Simulation summary

Task: estimate the DFT-PBEsol result for Fe_1 on W(211).
Answer: minimum adatom–W distance at the TS of the lowest-barrier hop 2.37 Å, elevation above the unadsorbed surface's outermost atom at the activated state of the easiest hop 1.14 Å, Bader charge at the transition state of the lowest-barrier hop -0.05 e and abs(ms) of the adatom from Hirshfeld partitioning, saddle point of the lowest-barrier hop 2.61 Bohr magnetons